According to r2SCAN+D4, Al4S4IClBr2 (space group P1) (remark: doubtful: it includes the strain energy of another functional's geometry) has an energy of mixing from Al2S2ClBr and Al2S2IBr in the Cm structure of -1.877 meV/atom.